{"formula": "hydroxylated hexagonal La2O3(0001) slab with a surface OH concentration of 10.0 nm⁻²", "case": "reaction O-H* + HfCl4 → O-HfCl3* + HCl at a full inhibitor layer of aniline (bound by aniline + OH* → C6H6N* + H2O; 3.3 per nm²), less one molecule per cell,, 1.20 nm² supercell", "xc": "r2SCAN+rVV10", "remark": "not checked against measurements; from a constrained structure, not a true saddle; the slab has a lower form; the surface has many forms, and lower ones may exist; the true top may be higher", "E_TS relative to the separated reactants [eV]": -1.16, "activation barrier relative to the adsorbed state [eV]": 0.58, "change in transition-state energy on inhibition, inhibited minus uninhibited, most favourable site on each surface [eV]": 1.32}
{"formula": "hydroxylated (0001) surface of wurtzite ZnO with 5.6 bridging OH groups per nm²", "case": "reaction Ru(dmbd)(CO)3 → Ru(dmbd)(CO)2* + CO (Ru(dmbd)(CO)3 = tricarbonyl(2,3-dimethylbutadiene)ruthenium), 1.08 nm² supercell", "xc": "rev-vdW-DF2//r2SCAN+rVV10", "remark": "r2SCAN+rVV10 missed its lab check on barriers; the polar slab has an unscreened field", "E_TS relative to the separated reactants [eV]": 0.73}
{"formula": "amorphous SiO2 with 4.1 OH per nm²", "case": "reaction O-[C3H9Si]* + Al(iBu)3 → O-Al(iBu)2* + [C3H9Si]iBu (Al(iBu)3 = triisobutylaluminium) at a full inhibitor layer of (dimethylamino)trimethylsilane (bound by SiMe3(NMe2) + H* → SiC3H9* + C2H7N; 2.8 per nm²), less one molecule per cell,, 1.45 nm² cell", "xc": "rev-vdW-DF2//r2SCAN+rVV10", "remark": "not checked against measurements; one patch of a glass that a learned potential made; the slab has a lower form", "E_TS relative to the separated reactants [eV]": 1.53, "activation barrier relative to the adsorbed state [eV]": 2.43}
{"formula": "clean (0001) facet of Ru", "case": "reaction Si(NCO)4 → Si(NCO)3* + NCO* at a full inhibitor layer of (dimethylamino)trimethylsilane (bound by SiMe3(NMe2) → SiC5H14N* + ½ H2; 1.9 per nm²), less one molecule per cell,, 1.57 nm² supercell", "xc": "rev-vdW-DF2//r2SCAN+rVV10", "remark": "not checked against measurements; an unconfirmed saddle", "E_TS relative to the separated reactants [eV]": -1.77, "activation barrier relative to the adsorbed state [eV]": 1.51, "change in transition-state energy on inhibition, inhibited minus uninhibited, most favourable site on each surface [eV]": -0.33}
{"formula": "amorphous RuO2 film on Ru(0001) bearing 3.8 OH/nm² (model of the native oxide on Ru)", "case": "reaction O-H* + Ru(EtCp)2 → O-Ru(EtCp)* + EtCpH (Ru(EtCp)2 = bis(ethylcyclopentadienyl)ruthenium) at a full inhibitor layer of aniline (bound by aniline + OH* → C6H6N* + H2O; 3.8 per nm²), less one molecule per cell,, 1.57 nm² supercell", "xc": "rev-vdW-DF2//r2SCAN+rVV10", "remark": "not checked against measurements; its electronic state is in doubt; one patch of a glass that a learned potential made", "E_TS relative to the separated reactants [eV]": 1.21, "activation barrier relative to the adsorbed state [eV]": 2.33, "change in transition-state energy on inhibition, inhibited minus uninhibited, most favourable site on each surface [eV]": 0.75, "E(adsorbed products) − E(separated reactants) [eV]": 0.84, "reaction energy between isolated reactants and isolated products [eV]": 1.20}
{"formula": "clean (110) facet of W", "case": "reaction Mo(PhEt)2 → C16H19Mo* + H* (by C-H scission; Mo(PhEt)2 = bis(ethylbenzene)molybdenum) at a full inhibitor layer of butanethiol (bound by BuSH → C4H9S* + ½ H2; 6.1 per nm²), 1.48 nm² supercell", "xc": "rev-vdW-DF2//r2SCAN+rVV10", "remark": "not checked against measurements; a structure isn't fully relaxed; from a constrained structure, not a true saddle; the inhibitors move aside, over an unknown barrier", "E_TS relative to the separated reactants [eV]": 6.11, "activation barrier relative to the adsorbed state [eV]": 6.59, "change in transition-state energy on inhibition, inhibited minus uninhibited, most favourable site on each surface [eV]": 9.36}
{"formula": "clean (111) facet of Cu", "case": "reaction Co(CO)3(NO) → Co(CO)3* + NO* at a full inhibitor layer of aniline (bound by aniline → C6H6N* + ½ H2; 5.4 per nm²), 1.48 nm² supercell", "xc": "rev-vdW-DF2//r2SCAN+rVV10", "remark": "not checked against measurements; a structure isn't fully relaxed; a surface atom is drawn up, over an unknown barrier; from a constrained structure, not a true saddle", "E_TS relative to the separated reactants [eV]": 5.33, "activation barrier relative to the adsorbed state [eV]": 5.58, "change in transition-state energy on inhibition, inhibited minus uninhibited, most favourable site on each surface [eV]": 5.52}
{"formula": "TiN(100) (clean surface)", "case": "reaction Mo(cht)(CO)3 → C10H7MoO3* + H* (by C-H scission, on the surface's metal atoms; Mo(cht)(CO)3 = tricarbonyl(cycloheptatriene)molybdenum) at a full inhibitor layer of trimethoxy(propyl)silane (bound by Si(nPr)(OMe)3 → SiC5H13O2* + CH3O*; 1.7 per nm²), 1.78 nm² supercell", "xc": "rev-vdW-DF2//r2SCAN+rVV10", "remark": "not checked against measurements; an unconfirmed saddle", "E_TS relative to the separated reactants [eV]": 1.31, "activation barrier relative to the adsorbed state [eV]": 1.92, "change in transition-state energy on inhibition, inhibited minus uninhibited, most favourable site on each surface [eV]": 1.47}
{"formula": "amorphous Si3N4 surface with 4.3 NH2 nm⁻² and 4.3 NH nm⁻²", "case": "reaction [C8H17O3P]H* + HfCl4 → [C8H17O3P]HfCl3* + HCl at a full inhibitor layer of octylphosphonic acid (bound by OctPO3H2 + NH2* → PC8H18O3* + NH3; 4.3 per nm²), less one molecule per cell,, 1.16 nm² supercell", "xc": "ωB97M-V//r2SCAN+rVV10", "remark": "not checked against measurements; from a constrained structure, not a true saddle; its edge-sharing tetrahedra may be unusually reactive; one patch of a glass that a learned potential made; the reference layer relaxed to a lower form; the slab has a lower form; the top may be a constrained point on the way into the layer", "E_TS relative to the separated reactants [eV]": -0.29}
{"formula": "bare CoSi2(111) with the surface stacking sequence Si/Co/Si", "case": "reaction MoO2Cl2 → MoO2Cl* + Cl* at a full inhibitor layer of aniline (bound by aniline → C6H6N* + H*; 3.6 per nm²), 1.10 nm² supercell", "xc": "optB88-vdW//r2SCAN+rVV10", "remark": "not checked against measurements; from a constrained structure, not a true saddle; the inhibitors move aside, over an unknown barrier; the top may be a constrained point on the way into the layer", "E_TS relative to the separated reactants [eV]": 0.06, "change in transition-state energy on inhibition, inhibited minus uninhibited, most favourable site on each surface [eV]": 2.50}
{"formula": "clean (0001) facet of Co", "case": "reaction MoCl5 → MoCl4* + Cl* at a full inhibitor layer of butylphosphonic acid (bound by BuPO3H2 → PC4H10O3* + ½ H2; 5.4 per nm²), 1.47 nm² supercell", "xc": "r2SCAN+rVV10", "remark": "not checked against measurements; a surface atom is drawn up, over an unknown barrier; from a constrained structure, not a true saddle; the true top may be higher", "E_TS relative to the separated reactants [eV]": 2.09}
{"formula": "clean (110) facet of Mo", "case": "reaction Mo(MeCp)(CO)2(NO) → O* + C8H7MoNO2* (Mo(MeCp)(CO)2(NO) = dicarbonyl(methylcyclopentadienyl)(nitrosyl)molybdenum) at a full inhibitor layer of aniline (bound by aniline → C6H6N* + ½ H2; 2.6 per nm²), 1.54 nm² supercell", "xc": "r2SCAN+rVV10", "remark": "not checked against measurements; other bonds change too; the inhibitors move aside, over an unknown barrier", "E_TS relative to the separated reactants [eV]": -0.42, "activation barrier relative to the adsorbed state [eV]": 0.33, "change in transition-state energy on inhibition, inhibited minus uninhibited, most favourable site on each surface [eV]": 6.36}
{"formula": "amorphous HfO2 with 6.7 OH/nm²", "case": "reaction O-H* + HfCp(OMe)3 → O-Hf(OMe)3* + CpH (HfCp(OMe)3 = (cyclopentadienyl)trimethoxohafnium) at a full inhibitor layer of aniline (bound by aniline + OH* → C6H6N* + H2O; 4.2 per nm²), less one molecule per cell,, 1.19 nm² supercell", "xc": "ωB97M-V//r2SCAN+rVV10", "remark": "not checked against measurements; a higher saddle may lie on the way; one patch of a glass that a learned potential made; the top may be a constrained point on the way into the layer", "E_TS relative to the separated reactants [eV]": -0.47, "activation barrier relative to the adsorbed state [eV]": 0.66, "change in transition-state energy on inhibition, inhibited minus uninhibited, most favourable site on each surface [eV]": 1.04}
{"formula": "amorphous Al2O3 with 7.2 OH/nm²", "case": "reaction [C6H5N]H* + InCp → [C6H5N]In* + CpH (InCp = (cyclopentadienyl)indium) at a full inhibitor layer of aniline (bound by aniline + OH* → C6H6N* + H2O; 4.5 per nm²), less one molecule per cell,, 1.11 nm² supercell", "xc": "HSE06-D3(BJ)//r2SCAN+rVV10", "remark": "not checked against measurements; one patch of a glass that a learned potential made; the slab has a lower form", "E_TS relative to the separated reactants [eV]": 0.98, "activation barrier relative to the adsorbed state [eV]": 1.47, "E(adsorbed products) − E(separated reactants) [eV]": 0.27, "reaction energy between isolated reactants and isolated products [eV]": 0.82}
{"formula": "amorphous InGaZnO4 with 6.9 OH per nm²", "case": "reaction Hf(OtBu)4 → Hf(OtBu)3* + OtBu* (with one of the surface's OH pulled off it and onto the Hf in the product's settled form; Hf(OtBu)4 = tetrakis(tert-butoxo)hafnium), 2.33 nm² cell", "xc": "optB88-vdW//r2SCAN+rVV10", "remark": "r2SCAN+rVV10 missed its lab check on barriers; a lower path may exist; one patch of a glass that a learned potential made; the slab has a lower form", "E_TS relative to the separated reactants [eV]": -1.32}
{"formula": "non-crystalline Ta2O5 with 4.7 OH nm⁻², on which O-H* + MoO2Br2 → O-MoO2Br* + HBr has taken place", "case": "reaction MoO2Br* + H2 → MoHO2* + HBr, 1.27 nm² supercell", "xc": "ωB97M-V//r2SCAN+rVV10", "remark": "not checked against measurements; one patch of a glass that a learned potential made; the precursor's own reaction is doubtful; the slab has a lower form", "E_TS relative to the separated reactants [eV]": 1.60, "E(adsorbed products) − E(separated reactants) [eV]": 1.00, "reaction energy between isolated reactants and isolated products [eV]": 1.29, "ΔE_des (gaseous product) [eV]": 0.29}
{"formula": "Si0.5Ge0.5(100), with OH on each dimer's Si and H on its Ge, on alternate sides of the row", "case": "reaction Ge-H* + MoOCl4 → Ge-Cl* + MoHOCl3, 1.22 nm² cell", "xc": "rev-vdW-DF2//r2SCAN+rVV10", "remark": "r2SCAN+rVV10 missed its lab check on barriers; one random arrangement of the alloy", "E_TS relative to the separated reactants [eV]": -0.57}
{"formula": "amorphous WO3 with 4.1 OH/nm² (model of the native oxide on W)", "case": "reaction [C4H9O3P]H* + HfCl4 → [C4H9O3P]HfCl3* + HCl at a full inhibitor layer of butylphosphonic acid (bound by BuPO3H2 + OH* → PC4H10O3* + H2O; 1.4 per nm²), 1.46 nm² supercell", "xc": "rev-vdW-DF2//r2SCAN+rVV10", "remark": "not checked against measurements; an unconfirmed saddle; one patch of a glass that a learned potential made", "E_TS relative to the separated reactants [eV]": -0.51, "activation barrier relative to the adsorbed state [eV]": 0.45}
{"formula": "amorphous MoO3 with 4.1 × 10¹⁴ OH/cm² (model of Mo native oxide)", "case": "reaction O-H* + Ru(tmm)(CO)3 → O-Ru(CO)3(tmm·H)* (Ru(tmm)(CO)3 = tricarbonyl(trimethylenemethane)ruthenium) at a full inhibitor layer of bis(dimethylamino)dimethylsilane (bound by SiMe2(NMe2)2 + H* → SiC4H12N* + C2H7N; 2.0 per nm²), less one molecule per cell,, 1.46 nm² supercell", "xc": "rev-vdW-DF2//r2SCAN+rVV10", "remark": "not checked against measurements; an unconfirmed saddle; one patch of a glass that a learned potential made", "E_TS relative to the separated reactants [eV]": 0.63, "activation barrier relative to the adsorbed state [eV]": 1.40, "change in transition-state energy on inhibition, inhibited minus uninhibited, most favourable site on each surface [eV]": 0.44}
{"formula": "bare TiSi2 (C54) (001)", "case": "reaction Ru(acac)3 → C15H20O6Ru* + H* (by C-H scission; Ru(acac)3 = tris(acetylacetonato)ruthenium), 1.57 nm² supercell", "xc": "optB88-vdW//r2SCAN+rVV10", "remark": "r2SCAN+rVV10 missed its lab check on barriers; crowded by its periodic images; other bonds change too; the slab has a lower form", "E_TS relative to the separated reactants [eV]": -5.51}
{"formula": "amorphous Si2N2O surface model with NH2, OH and NH groups at respective areal densities of 1.7, 3.4 and 3.4 nm⁻²", "case": "reaction N-H* + Hf(NMe2)4 → N-Hf(NMe2)3* + HNMe2 (Hf(NMe2)4 = tetrakis(dimethylamido)hafnium) at a full inhibitor layer of (dimethylamino)trimethylsilane (bound by SiMe3(NMe2) + H* → SiC3H9* + C2H7N; 2.5 per nm²), 1.18 nm² supercell", "xc": "rev-vdW-DF2//r2SCAN+rVV10", "remark": "not checked against measurements; its edge-sharing tetrahedra may be unusually reactive; one patch of a glass that a learned potential made; the slab has a lower form", "E_TS relative to the separated reactants [eV]": 1.49, "activation barrier relative to the adsorbed state [eV]": 2.04, "change in transition-state energy on inhibition, inhibited minus uninhibited, most favourable site on each surface [eV]": 2.34, "E(adsorbed products) − E(separated reactants) [eV]": 1.19, "reaction energy between isolated reactants and isolated products [eV]": 1.11}